r2SCAN+rVV10 gives the band of the Si-O stretch of OH bonded to Si (mixed with the motion of the slab's own bonds; one mode per cell) at the reacting site after the step O-H* + SiPh(OMe)3 → O-SiPh(OMe)2* + MeOH on a-SiO₂ terminated by OH at an areal density of 4.1 nm⁻² (1.5 nm² supercell) (remark: such values missed their lab check in r2SCAN+rVV10; one small patch, and a learned potential made the glass; the product may have lower forms) a harmonic wavenumber of 967 cm-1 and a harmonic wavenumber with D in place of H of 979 cm-1.

r2SCAN meta-GGA gives an In atom (bonded to 6 O; 2.56 Å from the defect) at interstitial H (charge +1; as a hydroxyl; nearest metals Zn at 2.4 Å, Ga at 2.5 Å, Ga at 2.5 Å, In at 2.6 Å and In at 3.0 Å) in reduced-density amorphous InGaZnO₄ (ρ = 5.53 g cm⁻³) (remark: such values missed their lab check, which had only other elements; a learned potential made the glass) a quadrupole coupling C_Q of ¹¹⁵In of 238 MHz and a field-gradient asymmetry η of 0.78.